According to DFT-r2SCAN, RhSn₂ (space group Pnma, orthorhombic) has an average DOS within approximately ±0.4 eV of the Fermi level of 0.442 states/eV per atom.
According to DFT-r2SCAN, CoCd₂ (space group Fddd, orthorhombic) has an average DOS within approximately ±0.4 eV of the Fermi level of 0.470 states/eV per atom, a spin polarization near the Fermi level of -33.73 % and a largest atomic spin magnetic moment of 1.676 Bohr magnetons.
At the vdW-DF-C09 level, VMn₃Te₈ (space group R3̄m, rhombohedral) shows an average DOS within approximately ±0.4 eV of the Fermi level of 0.578 states/eV per atom, a spin polarization near the Fermi level of 23.57 % and a largest atomic spin magnetic moment of 3.061 Bohr magnetons.
According to DFT-PBEsol, Ni₃PtAg₅ (space group Imm2, orthorhombic) (no spin) has an average DOS within approximately ±0.4 eV of the Fermi level of 1.149 states/eV per atom and an energy with respect to the ferromagnetically initialized state of 3.72 meV per Ni atom.
At the DFT-r2SCAN level, Fe₂Co₄AlIn (space group P4/nmm, tetragonal) shows an average DOS within approximately ±0.4 eV of the Fermi level of 0.522 states/eV per atom, a spin polarization near the Fermi level of -31.22 % and a largest atomic spin magnetic moment of 3.005 Bohr magnetons.
At the DFT-HSE06 level, Au₈InSn₂ (space group C2/m, monoclinic) (-0.75% biaxial strain in the (001) plane) shows an average DOS within approximately ±0.4 eV of the Fermi level of 0.273 states/eV per atom.
According to DFT-HSE06, NbSnTeS2Se (space group Cm) has an average DOS within approximately ±0.4 eV of the Fermi level of 0.302 states/eV per atom.
At the DFT-r2SCAN level, BaRhSi (space group P2₁3, cubic) (-1% biaxial strain in the (110) plane) shows an average DOS within approximately ±0.4 eV of the Fermi level of 0.656 states/eV per atom, a strain-induced change in total energy of 1.312 meV/atom and an average in-plane stress (tensile positive) of -0.824 GPa.